Calculated properties

| Formula | Space group | Method | Calculated ΔE (lowest direct gap − fundamental gap, free-standing 1L) [eV] | Single-layer E<sub>vac</sub> − E<sub>VBM</sub> (E<sub>vac</sub> − E<sub>F</sub> for a metal) [eV] | Vacuum level difference across the freestanding monolayer [eV] | Calculated bulk-to-monolayer band-gap widening [eV] | Isolated-layer net areal moment density m/A [μB per nm²] |
|---|---|---|---|---|---|---|---|
| Tl4OF2 | I-42m | vdW-DF-cx | 0.11 | 5.11 | 0.00 | 1.38 | 0 |
| PdP2Br2 | P21/c | r2SCAN meta-GGA | 0.44 | 5.61 | 0.00 | 0.38 | 0 |
| GaAlS<sub>3</sub> | P-3m1 | r²SCAN+D4 | 0.05 | 6.55 | 2.14 | 0.25 | 0 |
| Tl<sub>2</sub>BaF<sub>4</sub> | I4/mmm | r²SCAN+rVV10 | 0.32 | 6.10 | 0.00 | 0.92 | 0 |